DFT results

baddeleyite-type HfO2, substitutional Tc on the Hf site, q = 0, S = 3/2, approximately C1 symmetry by HSE06 → summed spin population Σρ(Hf) 0.04 electrons, summed spin population Σρ(O) 0.50 electrons, summed spin population Σρ(Tc) 2.45 electrons